First-principles data

| Formula | System | Theory | Remark | Migration energy barrier to a distance of 10 Å, referenced to the lowest site [eV] |
|---|---|---|---|---|
| an extra Mg atom in amorphous Al2SiO5 | charge +2, mean over cells | DD-PBE0 on r2SCAN geometries | not checked against measurements; a learned potential made the glass; a lower path may be missing | 2.15 |
| single interstitial Cu atom in a-In$_2$O$_3$ | in charge state +2, mean value across supercells | r2SCAN+rVV10 on r2SCAN geometries | not checked against measurements; a learned potential made the glass | 2.06 |
| interstitial Ca impurity in hydrogenated silicon nitride dielectric (amorphous SiN:H, [H] = 20 at.%) | in charge state 0, mean value across supercells | r2SCAN+rVV10 on r2SCAN geometries | not checked against measurements; the glass is a bond-switching model; the guest binds to a flaw of the glass in some cells; a lower path may be missing | 2.56 |
| single interstitial Ga atom in a-SiO$_2$ | in charge state +1, mean value across supercells | HSE06 on r2SCAN geometries | the same calculation in r2SCAN missed its lab check; a learned potential made the glass | 0.56 |
| single interstitial Co atom in a-SiO$_2$ | in charge state +1, mean value across supercells | DD-PBE0 on r2SCAN geometries | the same calculation in r2SCAN missed its lab check; a learned potential made the glass | 0.60 |
| single Mg impurity in carbon-doped silicon oxide (SiCOH) with 25% CH$_2$ bridging | in charge state 0, mean value across supercells | HSE06 on r2SCAN geometries | not checked against measurements; the glass is a bond-switching model; charge or spin leaves the guest in some cells; a lower path may be missing | 2.34 |
| a-SiO$_2$ (low density) containing one interstitial Na atom | in charge state 0, mean value across supercells | DFT (r2SCAN) | not checked against measurements; the glass is a bond-switching model; charge or spin leaves the guest in some cells | 0.32 |
| single interstitial Ag atom in a-Na$_2$Si$_2$O$_5$ | in charge state 0, mean value across supercells | DFT (r2SCAN) | not checked against measurements; a learned potential made the glass | 1.02 |
| single interstitial Mo atom in a-Nb$_2$O$_5$ | in charge state 0, mean value across supercells | HSE06 on r2SCAN geometries | not checked against measurements; a learned potential made the glass; an electronic state is unsure | 2.74 |
| single interstitial Ge atom in a-Si$_3$N$_4$ | in charge state 0, mean value across supercells | PBEsol on r2SCAN geometries | not checked against measurements; a learned potential made the glass; the guest binds to a flaw of the glass in some cells; a lower path may be missing | 4.02 |
| single interstitial Ni atom in a-Si$_3$N$_4$ | in charge state +1, mean value across supercells | DFT (r2SCAN) | not checked against measurements; a learned potential made the glass; the guest binds to a flaw of the glass in some cells; a lower path may be missing | 2.43 |
| one extra Ga atom in amorphous SiC:H containing 42% H | in charge state 0, mean value across supercells | DD-PBE0 on r2SCAN geometries | not checked against measurements; the glass is a bond-switching model; charge or spin leaves the guest in some cells | 2.14 |
| an extra Ga atom in hydrogenated amorphous silicon carbonitride (SiCN:H) with 39% H | charge 0, mean over cells | DFT (r2SCAN) | not checked against measurements; the glass is a bond-switching model; a lower path may be missing; charge or spin leaves the guest in some cells | 1.76 |
| single interstitial Na atom in a-SrTiO$_3$ | in charge state +1, mean value across supercells | PBEsol on r2SCAN geometries | not checked against measurements; a learned potential made the glass | 1.39 |
| extra copper atom in sp² amorphous BN | in charge state +1, mean value across supercells | DFT (r2SCAN) | not checked against measurements; the glass is a bond-switching model; the guest binds to a flaw of the glass in some cells; may be too low, as a lower state was found | 1.97 |
| single interstitial Li atom in a-Si$_4$O$_5$N$_2$ | in charge state +1, mean value across supercells | HSE06 on r2SCAN geometries | not checked against measurements; a learned potential made the glass | 0.68 |
| additional Cd atom in F-doped silica glass (SiOF) with 7% F | in charge state 0, mean value across supercells | PBEsol on r2SCAN geometries | not checked against measurements; the glass is a bond-switching model | 1.17 |
| interstitial Tl impurity in hydrogenated silicon nitride dielectric (amorphous SiN:H, [H] = 20 at.%) | in charge state +1, mean value across supercells | DD-PBE0 on r2SCAN geometries | not checked against measurements; the glass is a bond-switching model; the guest binds to a flaw of the glass in some cells | 2.63 |
| interstitial Cs impurity in hydrogenated silicon nitride dielectric (amorphous SiN:H, [H] = 20 at.%) | in charge state +1, mean value across supercells | DFT (r2SCAN) | not checked against measurements; the glass is a bond-switching model; the guest binds to a flaw of the glass in some cells | 5.12 |
| single interstitial Al atom in a-Y$_2$O$_3$ | in charge state +1, mean value across supercells | r2SCAN+rVV10 on r2SCAN geometries | not checked against measurements; a learned potential made the glass; charge or spin leaves the guest in some cells; a saddle is unconfirmed; a lower path may be missing | 3.62 |
| single interstitial Ru atom in a-Zn$_2$SiO$_4$ | in charge state +2, mean value across supercells | DFT (r2SCAN) | not checked against measurements; a learned potential made the glass; a lower path may be missing | 3.18 |
| V atom dissolved interstitially in amorphous SiO$_2$ | in charge state +1, mean value across supercells | PBEsol on r2SCAN geometries | the same calculation in r2SCAN missed its lab check; a learned potential made the glass | 0.92 |
| interstitial Ni impurity in carbon-doped silicon oxide (SiCOH) with 2 CH3 per 3 Si | in charge state +1, mean value across supercells | r2SCAN+rVV10 on r2SCAN geometries | not checked against measurements; the glass is a bond-switching model | 1.06 |
| an extra Cu atom in amorphous TiO2 | charge +1, mean over cells | PBEsol on r2SCAN geometries | not checked against measurements; a learned potential made the glass | 0.92 |
| extra gallium atom in sp² amorphous BN | in charge state +1, mean value across supercells | r2SCAN+rVV10 on r2SCAN geometries | not checked against measurements; the glass is a bond-switching model; may be too low, as a lower state was found | 3.09 |
| an extra Sr atom in organosilicate glass (SiCOH) with one methyl group to each Si | charge +2, mean over cells | PBEsol on r2SCAN geometries | not checked against measurements; the glass is a bond-switching model; a saddle is unconfirmed | 1.62 |
| one extra Na atom in amorphous SiC:H containing 42% H | in charge state +1, mean value across supercells | r2SCAN+rVV10 on r2SCAN geometries | not checked against measurements; the glass is a bond-switching model | 0.75 |
| an extra Al atom in amorphous CaMgSi2O6 | charge 0, mean over cells | DFT (r2SCAN) | not checked against measurements; a learned potential made the glass; charge or spin leaves the guest in some cells; a lower path may be missing | 3.88 |
| single interstitial Ru atom in a-La$_2$Si$_2$O$_7$ | in charge state 0, mean value across supercells | DFT (r2SCAN) | not checked against measurements; a learned potential made the glass | 2.15 |
| an extra Ca atom in amorphous Ta2O5 | charge +2, mean over cells | r2SCAN+rVV10 on r2SCAN geometries | not checked against measurements; a learned potential made the glass | 2.60 |
| an extra Ru atom in amorphous Si3N4 | charge +1, mean over cells | HSE06 on r2SCAN geometries | not checked against measurements; a learned potential made the glass; the guest binds to a flaw of the glass in some cells; a lower path may be missing | 3.62 |
| interstitial Na in p-OSG (SiCOH), CH3/Si = 2/3 | in charge state +1, mean value across supercells | r2SCAN+rVV10 on r2SCAN geometries | not checked against measurements; the glass is a bond-switching model; a saddle is unconfirmed | 0.65 |